Calculated properties

HfZr3Co4Pt4In4 [P-43m], spins up-up-down-down by LDA (remark: doubtful) → total energy relative to the calculation initialised with parallel magnetic moments 11.65 meV per Co atom
Co2Ir3Al4 [Pmmm], spins 120° spiral by AM05 (remark: doubtful) → total energy relative to the calculation initialised with parallel magnetic moments 41.25 meV per Co atom
MgCo2 [Fd-3m], spins up-up-down-down by r2SCAN (remark: doubtful) → total energy relative to the calculation initialised with parallel magnetic moments 366.6 meV per Co atom
Ir3Co [Imm2], spins up-up-down by HSE06 (remark: doubtful) → total energy relative to the calculation initialised with parallel magnetic moments -7.535 meV per Co atom
Rh2CoBi [#139], UUD spin structure by HSE06 (remark: doubtful) → total energy relative to the calculation initialised with parallel magnetic moments 66.33 meV per Co atom
Rh4CoSi2 [#166], UUD spin structure by HSE06 (remark: doubtful) → total energy relative to the calculation initialised with parallel magnetic moments -46.00 meV per Co atom
MoCoPt2 [#25], ++−− spin pattern by HISS (remark: doubtful) → total energy relative to the calculation initialised with parallel magnetic moments -4.502 meV per Co atom
Na2CoF2Cl2 [C2/m], spins 90° spiral by HSE06 (remark: doubtful) → total energy relative to the calculation initialised with parallel magnetic moments -0.308 meV per Co atom
Mg2CoCu3O6 [#6], UUD spin structure by r2SCAN (remark: doubtful) → total energy relative to the calculation initialised with parallel magnetic moments -55.66 meV per Co atom
CoPd2 [#63], up-down-up-down spin configuration by HSE06 (remark: doubtful) → total energy relative to the calculation initialised with parallel magnetic moments 109.4 meV per Co atom
H2CoO2, atomically thin sheet, 120° spin structure by PBEsol (remark: doubtful) → total energy relative to the calculation initialised with parallel magnetic moments 56.64 meV per Co atom
PtCo2 [#227], ++−− spin pattern by PBEsol (remark: doubtful) → total energy relative to the calculation initialised with parallel magnetic moments 225.2 meV per Co atom
CoF2 [#205], ++−− spin pattern by r2SCAN-L (remark: doubtful: the cells may be in different spin or electronic states, so their differences needn't come from the stated change) → total energy relative to the calculation initialised with parallel magnetic moments -123.1 meV per Co atom
MoCo2Al [#225], magnetic moments in a 90° spiral by LDA (remark: doubtful) → total energy relative to the calculation initialised with parallel magnetic moments 22.15 meV per Co atom
Ir5Co [#38], up-down-up-down spin configuration by AM05 (remark: doubtful) → total energy relative to the calculation initialised with parallel magnetic moments 12.11 meV per Co atom
CoPd5 [#65], UUD spin structure by r2SCAN-L (remark: doubtful: the run may have ended in a false, metastable or unconverged electronic or spin state) → total energy relative to the calculation initialised with parallel magnetic moments 26.25 meV per Co atom
CoO [#216], ++−− spin pattern by rVV10 (remark: doubtful) → total energy relative to the calculation initialised with parallel magnetic moments -115.5 meV per Co atom